Ba1 Se2 (C2/c, monoclinic); r2SCAN+rVV10 with independent particles and HSE06's gap, where absorption reaches 1 per μm (remark: by direct transitions alone, 0.33 eV above the indirect gap); threshold energy hν for an absorption coefficient of 1 per micron: 1.97 eV
Ag2 O2 Sr1 (I4$_{1}$/amd, tetragonal); r2SCAN with independent particles and r2SCAN's gap, where absorption reaches 1 per μm; threshold energy hν for an absorption coefficient of 1 per micron: 2.37 eV
CsTaMoO6 (Ima2); r2SCAN with independent particles and G0W0's gap, where absorption reaches 1 per μm (remark: by direct transitions alone, 0.12 eV above the indirect gap); threshold energy hν for an absorption coefficient of 1 per micron: 4.50 eV
Ba2 Cl1 N1 (R$\bar{3}$m, rhombohedral); r2SCAN+rVV10 with independent particles and HSE06's gap, where absorption reaches 1 per μm (remark: 0.43 eV above the gap); threshold energy hν for an absorption coefficient of 1 per micron: 2.32 eV
S5 Se1 Sn2 Zr1 (P3m1, trigonal), gap: HSE06, wavelength: 589, thickness: 500; r2SCAN+rVV10 with independent particles and HSE06's gap, where absorption reaches 1 per μm (remark: by direct transitions alone, 0.85 eV above the indirect gap); threshold energy hν for an absorption coefficient of 1 per micron: 2.03 eV
Na2 S1 (P6$_{3}$/mmc, hexagonal); r2SCAN+rVV10 with independent particles and HSE06's gap, where absorption reaches 1 per μm; threshold energy hν for an absorption coefficient of 1 per micron: 2.92 eV
NaMgN (P4/nmm); r2SCAN with independent particles and rev-vdW-DF2's gap, where absorption reaches 1 per μm (remark: by direct transitions alone, 0.09 eV above the indirect gap); threshold energy hν for an absorption coefficient of 1 per micron: 0.91 eV
RbCdAs (P4/nmm); r2SCAN+rVV10 with independent particles and r2SCAN+rVV10's gap, where absorption reaches 1 per μm (remark: by direct transitions alone, 0.14 eV above the indirect gap); threshold energy hν for an absorption coefficient of 1 per micron: 0.73 eV
As2 Ge2 Te5 (P$\bar{3}$m1, trigonal); r2SCAN with independent particles and optB86b-vdW's gap, where absorption reaches 1 per μm (remark: by direct transitions alone, 0.19 eV above the indirect gap); threshold energy hν for an absorption coefficient of 1 per micron: 0.44 eV
F23 Hg6 Na3 Sn4 (P1, triclinic); r2SCAN with independent particles and HSE06's gap, where absorption reaches 1 per μm (remark: by direct transitions alone, 0.18 eV above the indirect gap); threshold energy hν for an absorption coefficient of 1 per micron: 3.61 eV
La1 O2 Rb1 (R$\bar{3}$m, rhombohedral); r2SCAN with independent particles and G0W0's gap, where absorption reaches 1 per μm; threshold energy hν for an absorption coefficient of 1 per micron: 5.48 eV
Ba2NI (R-3m); r2SCAN+rVV10 with independent particles and HSE06's gap, where absorption reaches 1 per μm (remark: 0.54 eV above the gap); threshold energy hν for an absorption coefficient of 1 per micron: 2.45 eV
Na1 P1 Sn1 (P6$_{3}$mc, hexagonal); an independent-particle absorption spectrum (r2SCAN, shifted to HSE06's gap) (remark: by direct transitions alone, 0.85 eV above the indirect gap); threshold energy hν for an absorption coefficient of 1 per micron: 1.89 eV
CdGeO$_{3}$ ilmenite (R$\bar{3}$, rhombohedral); r2SCAN with independent particles and HSE06's gap, where absorption reaches 1 per μm (remark: by direct transitions alone, 0.30 eV above the indirect gap); threshold energy hν for an absorption coefficient of 1 per micron: 3.66 eV
Mg2 N3 V1 (Cmc2$_{1}$, orthorhombic); r2SCAN with independent particles and HSE06's gap, where absorption reaches 1 per μm (remark: by direct transitions alone, 0.38 eV above the indirect gap); threshold energy hν for an absorption coefficient of 1 per micron: 3.44 eV
RhSbAs (P21/c), gap: own, wavelength: 589, thickness: 500; r2SCAN with independent particles and r2SCAN's gap, where absorption reaches 1 per μm (remark: by direct transitions alone, 0.14 eV above the indirect gap); threshold energy hν for an absorption coefficient of 1 per micron: 0.55 eV
Br2 F1 K1 (Pmc2$_{1}$, orthorhombic), gap: HSE06, wavelength: 589, thickness: 500; r2SCAN with independent particles and HSE06's gap, where absorption reaches 1 per μm (remark: 0.75 eV above the gap); threshold energy hν for an absorption coefficient of 1 per micron: 3.89 eV
Ga1 I1 Te1 (Pna2$_{1}$, orthorhombic), gap: own, wavelength: 589, thickness: 500; r2SCAN with independent particles and rev-vdW-DF2's gap, where absorption reaches 1 per μm (remark: by direct transitions alone, 0.17 eV above the indirect gap); threshold energy hν for an absorption coefficient of 1 per micron: 1.24 eV
ordered In$_{0.25}$Ga$_{0.25}$Al$_{0.5}$Sb (R3m, rhombohedral); r2SCAN+rVV10 with independent particles and r2SCAN+rVV10's gap, where absorption reaches 1 per μm; threshold energy hν for an absorption coefficient of 1 per micron: 1.08 eV
Ba1 Hg1 S1 Te1 (Cmc2$_{1}$, orthorhombic); r2SCAN with independent particles and vdW-DF-cx's gap, where absorption reaches 1 per μm; threshold energy hν for an absorption coefficient of 1 per micron: 0.81 eV
Sr7Ge2Te2S7 (Pmn21); an independent-particle absorption spectrum (r2SCAN, shifted to HSE06's gap) (remark: by direct transitions alone, 0.12 eV above the indirect gap); threshold energy hν for an absorption coefficient of 1 per micron: 1.22 eV
As3 H1 Rb2 Zn4 (P$\bar{3}$m1, trigonal); an independent-particle absorption spectrum (r2SCAN+D3, shifted to HSE06's gap); threshold energy hν for an absorption coefficient of 1 per micron: 1.67 eV; independent-particle electronic dielectric constant: 8.87; optical absorption coefficient α at 1310 nm: 0.33 per μm; polarization anisotropy of the absorption onset: 0.39 eV; calculated energy of the absorption threshold above the fundamental gap: 0.93 eV
SbSCl (P21/m); an independent-particle absorption spectrum (r2SCAN+D4, shifted to HSE06's gap) (remark: by direct transitions alone, 0.23 eV above the indirect gap); threshold energy hν for an absorption coefficient of 1 per micron: 2.49 eV
Al2 Li3 Nb3 O12 (R3, rhombohedral), gap: HSE06, wavelength: 589, thickness: 500; r2SCAN with independent particles and HSE06's gap, where absorption reaches 1 per μm (remark: by direct transitions alone, 0.09 eV above the indirect gap); threshold energy hν for an absorption coefficient of 1 per micron: 4.33 eV